Simulation summary

r2SCAN+rVV10 predicts that CdSnSb2 (I-42d) has a λ at the reflectance dip of 600 nm and a reflectivity at the bottom of the spectral dip of 36 %.
r2SCAN meta-GGA gives Ag5SbS6 (C2/m) a λ at the reflectance dip of 550 nm and a reflectivity at the bottom of the spectral dip of 20 %.
r2SCAN meta-GGA gives Ba2CaMg9 (R-3m) a λ at the reflectance dip of 470 nm and a reflectivity at the bottom of the spectral dip of 65 %.
r2SCAN meta-GGA predicts that Zr5Sb4 (P63/mcm) has a λ at the reflectance dip of 430 nm and a reflectivity at the bottom of the spectral dip of 41 %.